First-principles data

Calculations on the band of the bend of OH bonded to Si (mixed with the Si-O stretch of OH bonded to Si; the lower in wavenumber of 2 such; one mode per cell) at the reacting site after the step O-H* + SiMe3(OEt) → O-SiMe2(OEt)* + CH4 on hydroxylated α-cristobalite SiO2(101) (single silanols, 4.9 OH/nm²) (1.6 nm² cell) with rev-vdW-DF2 (remark: not checked against measurements; the product may have lower forms) yield a surface-normal component of the infrared intensity per cell of 53 km/mol.
With PBEsol, we obtain for the band of the O-H stretch of hydrogen-bonded OH bonded to two Hf (the higher in wavenumber of 2 such; one mode per cell) at the reacting site after the step N-H* + MoO2Cl2 → N-MoO2Cl* + HCl on aminated monoclinic-phase HfO2(001) surface with 3.8 nm⁻² bridging NH2 plus 3.8 nm⁻² bridging OH (1.1 nm² cell) (remark: not checked against measurements; the product may have lower forms) a surface-normal component of the infrared intensity per cell of 0.7 km/mol.
With rev-vdW-DF2, we obtain for the band of the Ti-Cl stretch of Cl bonded to Mo and Ti (one mode per cell) at the reacting site before the step TiCl3* → TiCl2* + Cl* (earlier: TiCl4 dissociates at its bond to Cl) on bare molybdenum (110) substrate (1.1 nm² cell) (remark: not checked against measurements) a surface-normal component of the infrared intensity per cell of 2.5 km/mol.
Calculations on the band of the O-H stretch of hydrogen-bonded OH bonded to two Zn (one mode per cell) at the reacting site after the step O-SiH3* + H2O → O-SiH2(OH)* + H2 (earlier: SiH3(NiPr2) binds at O-H and loses NiPr2 as HNiPr2) on a-InGaZnO4 with 6.9 surface OH sites per nm² (1.2 nm² cell) with PBEsol (remark: not checked against measurements; one small patch, and a learned potential made the glass; the product may have lower forms; rough, from few k-points) yield an IR intensity per cell summed over both in-plane directions of 630 km/mol.